Calculated properties

With r2SCAN, from the optical spectrum, we obtain for orthorhombic CaPdAg [Pnma] a plasma energy of the free electrons of 4.03 eV.